Calculated properties

According to HSE06 hybrid DFT, Be on Al's site next to Si on Al's site in wurtzite AlN in P63mc (in its lowest form at each charge) (remark: not checked against measurements) has a V$_{rel}$ (q = 0) of -7.7 Å3, a rate of change of formation energy with (001) in-plane biaxial tensile strain at charge 0 of 156 meV/%, a minimum ∂E$_{form}$/∂ε over orientations, uniaxial tension along [100] with lateral relaxation, charge state 0 of 50 meV/% and a strain derivative of the defect formation energy for uniaxial stress along [100] (tensile strain positive), charge state 0, maximum over defect orientations of 63 meV/%.
At the r²SCAN+rVV10 on rev-vdW-DF2 geometries level, an ordered monolayer of the thiol C11H25NS (R-SH → RS* + H*, R = 11-aminoundecyl, H* on a surface anion) on pristine anatase TiO$_{2}$(101) (3.45 molecules per nm², 2 per cell) (remark: not checked against measurements; protons moved, so the layer isn't quite the equation's product) shows a ΔE$_{rxn}$ per molecule (vs uncoated surface + gas, negative if favourable) of -1.75 eV.
At the optB88-vdW//rev-vdW-DF2 level, SiH$_{3}$Cl* → SiH$_{3}$* + Cl*, Co/Si-terminated CoSi(100), 0.6 iPr-dad nm⁻² precoverage (1.56 nm² cell, iPr-dad: 1,4-diisopropyl-1,4-diazabutadiene) (remark: the same calculation in rev-vdW-DF2 missed its lab check on clean surfaces' barriers; the clean surface's value is doubtful; the clean surface's cell may differ in width) shows a change in transition-state energy from the clean surface, with both energies relative to the gas of -0.14 eV.
At the LAK on r²SCAN geometries level, a Zn atom (bonded to 4 O; 4.00 Å from the defect) at an O vacancy (charge 0; the missing O was bonded to 2 Ga and 1 Zn; nearest metals Ga at 1.5 Å, Ga at 1.6 Å, Zn at 2.3 Å, Zn at 3.3 Å and Ga at 3.6 Å) in amorphous gallium zinc oxide with an atomic Ga:Zn ratio of 1:1 (remark: such values missed their lab check; a learned potential made the glass) shows a QCC C_Q for Zn-67 of -22.1 MHz.
According to a mean-field microkinetic model on rev-vdW-DF2 (worse than guessing on published processes), thermal ALD of CuAl2 on Al-terminated θ-CuAl2(001) from Cu(P(CH3)3)Cp, then Al(CH3)2Cl, then H2 (doses: 10 Pa for 2 s then 100 Pa for 10 s then 100 Pa for 10 s, with 5 s purges) (remark: this model missed its lab check; the precursor already loosens a ligand as it lands; the model has no sink for the precursor's carbon, so any that stays limits growth; saturation is unsure, as dense layers rebuild the surface; no growth of CuAl2, with solid C favoured; that may be false, as this functional puts deposition too far uphill) has a net areal density of Al atoms added per cycle at 100 °C of 0.00 atoms/nm² and a net areal density of Cu atoms added per cycle at 100 °C of 0.010 atoms/nm².
At the TASK level, an As vacancy near the interface of pseudomorphic In0.5Ga0.5As on InP(001) (6.6 Å into the In0.5Ga0.5As from interface 1, at a site bonded to 2 Ga + 2 In) (remark: one site in one model; the defect moves or rebonds away from this site; not converged with the cell's size; the same calculation in HSE06 missed its lab check) shows a disproportionation energy U_eff for 2 D^q → D^(q+1) + D^(q−1), q = -2 of -0.17 eV.
At the TASK level, H at an O vacancy near the interface of amorphous Al$_{2}$O$_{3}$ with SnO(001) (2.7 Å into the SnO from interface 1) (remark: one site in one model; one charge is only metastable; the passivant doesn't stay bonded at the defect; includes a wider rearrangement of the stack; an unsure charge correction; the same calculation in HSE06 missed its lab check) shows an E(+2/+1) − E$_{V}$, with E$_{V}$ of SnO of 0.66 eV and an E(+1/0) − E$_{V}$, with E$_{V}$ of SnO of 2.43 eV.
At the r2SCAN meta-GGA level, an O vacancy with added H and Cl near the interface of SiO2 on Si(001) (model 2) (0.8 Å into the Si from interface 1) (remark: one site in one model; this method missed its lab check) shows a Si-H bond length, charge state 0 of 1.501 Å, a harmonic Si-H stretch wavenumber, charge state 0 of 2086 1/cm, a Si-H stretching-mode wavenumber including anharmonicity, charge state 0 of 2006 1/cm, a Si-D stretch frequency in the harmonic approximation, charge state 0 of 1501 1/cm and an anharmonic Si-D stretch wavenumber at charge state 0 of 1459 1/cm.
According to ωB97M-V/C-PCM//B3LYP-D4, Si–Si bond scission by aqueous HF$_{2}$⁻ in Si(OH)$_{3}$-Si(SiH$_{3}$)$_{2}$GeH$_{3}$ (SiGe cluster model) (3 further explicit waters, etchant at 1 mol/L, associative path) (remark: this method missed its lab check) has a Gibbs free energy barrier at 25 °C (largest rise from the reactants or any preceding minimum) of 38.5 kJ/mol and a base-10 logarithm of the per-bond Eyring rate in s⁻¹ at 25 °C and an etchant concentration of 1 mol L⁻¹ of 6.1.
At the PBEsol on r²SCAN geometries level, one impact of a neutral 5 eV Cl atom on clean β-Si$_{3}$N$_{4}$ (0001) surface after reconstruction (incident along the normal, aimed at a point 0.1 Å from the highest Si atom, on a line that passes 0.10 Å from Si 0.6 Å below the top and 1.66 Å from N at the top, slab at 0 K) (remark: not checked against measurements; one trajectory, not a mean) shows a lasting energy change of the relaxed slab holding the Cl and whatever left it, at rest, relative to the untouched slab and the free projectile of -1.59 eV.
According to optB86b-vdW, a bilayer of GaSe-type GaInSe2 (Se-Ga-In-Se from the bottom) on ZrSe2 in AbC AccA stacking (sites lettered from the bottom, anions in capitals, strained to a common lattice) (remark: not checked against measurements) has a ΔV (top vacuum − bottom vacuum) of -199.7 mV, a rigid-layer shear mode frequency of 14.4 1/cm and a rigid-layer compressional mode frequency of 28.5 1/cm.
At the DFT-LDA level, wz-AlN:Zn,Hf with 8.33% Zn and 8.33% Hf as percentages of all cation sites ((0001) film at +1% biaxial strain, one quasi-random Al40Zn4Hf4N48 cell, uniform polarization reversal through the layered hexagonal structure) (remark: not checked against measurements) shows an activation barrier for ferroelectric switching of 262.5 meV per formula unit, an energy offset of the reversed-polarization state from the starting state, without dopant migration of 0.0 meV per formula unit and a half of the polarisation reversal 2P_s along the c-axis of 120.8 μC cm⁻².
At the r²SCAN+rVV10 level, the reaction Si-O + NH3 → Si-NH2 + H-O of one molecule with one Si-O bond in glassy CaMgSi$_{2}$O$_{6}$ (at one 1.65 Å bond picked for a low product, with the attacked Si bonded to 4 O, and the leaving O to 1 Si and 2 Mg at angles of 113° and 125° to the bond) (remark: this method missed its lab check on reaction energies; a learned potential made the glass; other bonds change too; the search is unsure in glasses with a metal) shows a Gibbs free energy of reaction at 25 °C with each gas at 1 bar of 0.48 eV, a Gibbs free energy of reaction at 400 °C with each gas at 1 bar of 1.11 eV and a Gibbs free energy of reaction at 900 °C with each gas at 1 bar of 1.90 eV.
According to PBEsol ΔSCF on r²SCAN+rVV10 geometries, a Ga atom (in C2H6Ga; bonded to 2 C, and to 2 Cl of the surface) of reacted GaMe3 (split into C2H6ClGa (with Cl from the slab, on Cl) and CH3 (on Ge)) on (100)-oriented Si$_{0.5}$Ge$_{0.5}$ in the 2×1 dimer reconstruction with one chemisorbed Cl at every dimer atom (coverage 0.82 per nm²) (remark: not checked against measurements; one random arrangement of the alloy; other products may be lower) has a Ga 2p3/2 XPS chemical shift vs. Ga bonded to 3 C in gas-phase TMGa of -0.28 eV.
At the r²SCAN on HSE06 geometries level, the $\mathrm{Co_{i}}$-$\mathrm{Ga_{Si}}$ complex in silicon (Si) (charge 0, spin 1, about C3v symmetry, nucleus: Si with 4 Si at 2.34 to 2.39 Å and 1 Co at 2.45 Å, 2.45 Å from the atom with the most spin, mean of 3 alike) (remark: the isotropic part lacks core polarization) shows an A$_{iso}$(²⁹Si) of -9.93 MHz and an axial component b of the ²⁹Si hyperfine tensor (A∥ = a + 2b) of 1.23 MHz.
According to r2SCAN meta-GGA, the 12 non-hydroxyl O atoms (those within 4 Å of the defect) at interstitial H (charge +1; as a hydroxyl; nearest metals In at 2.5 Å, In at 2.6 Å, Ga at 2.6 Å, In at 3.0 Å and In at 3.3 Å) in amorphous indium gallium oxide with an atomic In:Ga ratio of 2:1 (remark: not checked against measurements; a learned potential made the glass; without the cell's charged background, about 0.2 eV higher per unit of positive charge) has a mean initial-state chemical shift in O 1s binding energy with respect to the same sites in the defect-free host of 0.10 eV.
According to HSE06 hybrid DFT, near-interface trivalent silicon (two Si back bonds, one O back bond), HfO$_{2}$ on Si(001) (0.4 Å into the Si from interface 1, the upper (001) face of Si against HfO2, total charge 0, reaction: Si• + NH3 → Si-NH2 + H) (remark: one path at one site in one model; the bonds that change differ from those named; the released atom ends up bonded, not free; not checked against measurements) has a TS energy referenced to the separated reactants, neutral dangling bond and gas-phase NH$_{3}$ of 0.88 eV.
According to RPBE, a single Mg adatom on the Cu(111) surface (remark: the same calculation in r2SCAN+rVV10 missed its lab check on barriers) has a minimum activation energy for surface diffusion by hopping of 0.021 eV.
At the r²SCAN+rVV10 on rescaled rev-vdW-DF2 geometries level, substitutional Zr at the Mo site 1.2 Å below the Si-terminated (10-11) surface of hexagonal MoSi$_{2}$ (remark: the same calculation in rev-vdW-DF2 missed its lab check on pure metals) shows a substitutional formation energy E$_{form}$ (Zr supplied by solid zirconium, Mo removed to solid molybdenum) of -0.46 eV and a solute segregation energy (zero at the corresponding site 4.6 Å deep, negative where this site is more stable) of -0.77 eV.
According to ωB97M-V//ωB97X-D3(BJ), gaseous BOCl2 (name: dichlorooxoboron) (remark: spin-contaminated) has a Cl 3p component of the MO emptied upon vertical ionization of 97 % and a root-mean-square (RMS) radius of the orbital from which the electron is removed in vertical ionization of 1.9 Å.
At the rev-vdW-DF2 with HSE06 band edges level, K on Mg's site in MgZn3Se4 in P-43m (an ordered alloy, with the pure elements as reservoirs) (remark: not converged with the cell's size; not checked against measurements) shows a defect formation energy at mid-gap of 2.51 eV and a defect charge state q (E$_{F}$ at midgap) of -1 e.
At the binary-encounter-Bethe (BEB) theory on G0W0 levels//ωB97X-D3(BJ) level, gaseous HfMeCl3 (name: trichloro(methyl)hafnium) (remark: not checked against measurements) shows a 100 eV total electron ionisation (EI) cross-section of 16.7 Å², a 200 eV total electron ionisation (EI) cross-section of 12.9 Å², a 500 eV total electron ionisation (EI) cross-section of 7.41 Å² and a 1000 eV total electron ionisation (EI) cross-section of 4.45 Å².
At the HSE06 + one-dimensional multiphonon theory level, $\mathrm{Mo_{Al}}$ in sapphire (alumina) (net spin 0 μB at charge -3 and 1 μB at charge -4, in a metastable form at charge -3) (remark: a lower electronic state was found; an unsure charge correction; the repulsion is overstated; depends on where the coupling is taken; such values missed their lab check badly, and real capture can be far faster) shows a direct non-radiative multiphonon capture cross-section for electrons at room temperature, defect initially in charge state -3 of 1.1e-21 cm², a direct non-radiative multiphonon capture cross-section for electrons at 150 K, defect initially in charge state -3 of 2.7e-23 cm², a direct non-radiative multiphonon capture cross-section for electrons at 450 K, defect initially in charge state -3 of 6.9e-21 cm², a C$_{n}$ (300 K, direct multiphonon capture, defect charge q = -3 before capture) of 2e-14 cm³/s and an activation energy of the electron capture cross-section near 300 K, charge state -3 of 0.12 eV.
According to LAK on r²SCAN geometries, a Ga atom (bonded to 5 O; 2.49 Å from the defect) at interstitial H (charge +1; as a hydroxyl; nearest metals Ga at 2.5 Å, In at 2.6 Å, Ga at 2.6 Å, In at 2.7 Å and In at 2.9 Å) in amorphous indium gallium oxide with an atomic In:Ga ratio of 1:2 (remark: such values missed their lab check; a learned potential made the glass) has a ⁷¹Ga quadrupolar coupling constant C_Q of -13.9 MHz.